According to SevenNet-0 (machine-learned potential), a Pd dopant on a Ge site in Mn2CoGe in F-43m, No. 216 (1 in every 8 substituted) has a ΔE_sub of 0.97 eV. At the SCAN+rVV10 level, CaMgMo2O8 in P422, No. 89 shows a formation enthalpy of -2.63 eV per atom. At the r2SCAN level, a Rh dopant on an Ir site in Ti2CrIr in Fm-3m, No. 225 (1 in every 8 substituted) shows a N(E) within ~0.4 eV of E_F of 0.640 states/eV per atom, an electron spin polarization in an energy window around E_F of -72.23 %, a total spin moment m_s of the cell of 6.471 μ_B and a largest local spin magnetic moment μ_spin of 1.617 μ_B. At the WC level, a (110)-cut slab of CaPdBi (thickness ≈ 7 Å, La substituted for the outermost Ca) shows a vacuum work function of 3.59 eV. At the SCAN0 level, V substituting for Sn in Ag2HgSnSe4 in Pmn21 (1 in 4) shows a computed maximum gap around the Fermi energy of 1.659 eV, a computed HOMO-LUMO gap of 1.659 eV, a total spin moment m_s of the cell of 1 μ_B and a largest local spin magnetic moment μ_spin of 1.366 μ_B. According to PBEsol, Mn2FeCoN4 in I-4, No. 82 has a N(E) within ~0.4 eV of E_F of 0.812 states/eV per atom. At the TM level, V2CuNi5 in Cmmm (remark: doubtful: it includes the strain energy of another functional's geometry) shows an energy of mixing ΔE_mix (reference states: VNi3 and VCu3, both in space group I4/mmm) of -6.905 meV/atom. At the HSE06 level, the (100) surface of Ba2HoTaO6 in I4/m (5.9 Å film) shows a computed VBM–CBM gap of 4.52 eV. According to r2SCAN+rVV10, the neutral Si self-interstitial in SiP in P-3m1, No. 164 (36-atom host supercell, P-rich regime) (remark: doubtful: it includes the strain energy of another functional's geometry) has an E_form of 3.36 eV. According to r2SCAN, MnAu3Al2 in C2/m, No. 12 (remark: not the ground state) has a N(E) within ~0.4 eV of E_F of 0.311 states/eV per atom, an electron spin polarization in an energy window around E_F of -24.49 % and a largest local spin magnetic moment μ_spin of 4.038 μ_B. According to PBEsol, a RaS2(010) slab in C2/c, No. 15 (7.2 Å thin film) has an electron affinity of 1.97 eV. According to HSE12, a freestanding sheet of PdCuBr6 in C2/m, No. 12 (2-layer) has a computed VBM–CBM gap of 1.68 eV. At the vdW-DF3-opt2 level, the (010) surface of InGa2N2As in Imm2 (7.3 Å film) shows a vacuum work function of 4.05 eV. According to PBEsol, a Bi dopant on a Te site (site 2 of 4) in a sheet of TaMoTe4 (1 in every 24 substituted) (remark: doubtful) has a vacuum work function of 4.72 eV. At the PBEsol level, a ScPtNiGa(11-20) slab in P-6m2, No. 187 (6.2 Å thin film) shows a N(E) within ~0.2 eV of E_F of 0.733 states/eV per atom. According to PBEsol, a CuBiO2(010) slab in C2/m, No. 12 (7.2 Å thin film) has an E_surf of 0.28 J m-2.